DFT results

HSEsol+SOC run on Hf2V3Pt [R-3m] finished: density of states within about 0.2 eV of the Fermi level = 0.599 states/eV per atom
CHGNet 0.3.0+D3(BJ) (machine-learned potential) run on GaSF [R3m] finished: volume = 19.7 Å³ per atom
rMS-RPBEl run on hexagonal AgTlTe [No. 187] (remark: doubtful: it includes the strain energy of another functional's geometry) finished: formation energy = -0.19 eV per atom; vs experimental value: AgTlTe (Pnma): formation enthalpy = -62.8 kJ/mol (298 K, EMF)
DFT-PBEsol run on rhombohedral ordered Ga₀.₅Al₀.₅N [No. 166] finished: lowest optical phonon at the zone centre (negative if imaginary) = 195.6 cm⁻¹
PET-OMAD-S (machine-learned potential) run on RbScSe2 [P-3m1] finished: elastic constant C44 = 22.93 GPa, Poisson's ratio (Hill average) = 0.258, longitudinal speed of sound in a polycrystal = 4.040 km/s, transverse speed of sound in a polycrystal = 2.306 km/s, elastic Debye temperature = 254.7 K
DFT (r2SCAN) run on Pd4TeSe7 [P3m1] finished: volume = 21.0 Å³ per atom
DFT (LDA) run on tetragonal TiGaAs [No. 129] finished: formation energy = -0.58 eV per atom
DFT-PBEsol run on tetragonal K₂CdSnS₄ [No. 121], +0.5% biaxial strain in the (110) plane finished: static dielectric constant = 9.3
hybrid DFT (HSE06) run on beta-Si₃N₄, +0.5% biaxial strain in the (0001) plane finished: calculated band gap = 5.87 eV; vs experimental value: unstrained Si3N4 (amorphous): band gap = 5.0 eV (stoichiometric)
HSE06+D3(BJ) run on triclinic InSe₃ [No. 1] (remark: doubtful) finished: hole mass (harmonic mean over directions) = 1.024 m_e
hybrid DFT (HSE06) run on cubic MgY₃N [No. 221], +3% biaxial strain in the (001) plane finished: volume = 24.0 Å³ per atom
N12 run on cubic Ti₆In₂CN [No. 225] finished: volume = 14.5 Å³ per atom
DFT (LDA) run on YZrAs2 [R-3m] finished: density of states within about 0.2 eV of the Fermi level = 0.418 states/eV per atom, mean Fermi velocity = 5.869 10⁵ m/s
DFT-PBEsol run on monoclinic CsVSe₂ [No. 15] finished: volume = 31.8 Å³ per atom
r2SCAN+D3(BJ)-ATM run on rhombohedral ordered Cd₀.₂Zn₀.₈S₀.₆Se₀.₄ [No. 160] finished: mean electronic relative permittivity = 5.822, long-wavelength refractive index (mean over directions) = 2.413
r2SCAN-L run on Ti2S [P-3m1] finished: formation energy = -1.01 eV per atom
HISS run on tetragonal FeCuN [No. 129], at 12 GPa finished: density of states within about 0.2 eV of the Fermi level = 0.237 states/eV per atom, spin polarisation near the Fermi level = -15.05 %, largest spin moment on one atom = 3.867 μB
MACE-MPA-0 (machine-learned potential) run on orthorhombic RhCu₂Al₃ [No. 65] (remark: without LO-TO splitting) finished: highest zone-center phonon = 321 cm⁻¹
DFT-PBEsol run on tetragonal Na₂AsH [No. 107] finished: electron effective mass = 0.15 electron masses
DFT-PBEsol run on tetragonal ordered Pd₂Si₀.₂₅Ge₀.₇₅ [No. 107] finished: longitudinal speed of sound in a polycrystal = 4.834 km/s, transverse speed of sound in a polycrystal = 2.127 km/s, elastic Debye temperature = 290.3 K
HSEsol run on In2Al2NSb3 [P3m1] finished: density of states within about 0.2 eV of the Fermi level = 0.103 states/eV per atom
DFT (LDA) run on monoclinic ordered Cs₀.₅Rb₀.₅PF₄ [No. 5] finished: electron effective mass = 1.59 electron masses
DFT (LDA) run on trigonal In₂GaN₃ [No. 164], +1.5% uniaxial strain along [0001] finished: volume = 11.3 Å³ per atom
DFT-PBEsol run on cubic MnAu₂Ga [No. 225] finished: volume = 15.8 Å³ per atom